DFT results

Crystal; Case; Theory; Remark; PE vs. resting slab + distant projectile [eV]
non-crystalline SiO2 with Si-CH3 groups at 4.1 per nm²; one impact of a neutral 50 eV Ar atom, incident along the normal, on a line that passes 0.98 Å from H 1.2 Å above the top and 1.54 Å from H 1.4 Å above the top, slab at 0 K, at the moment of the greatest force on the projectile; r²SCAN; "not checked against measurements; one trajectory, not a mean; a learned potential made the glass"; 10.43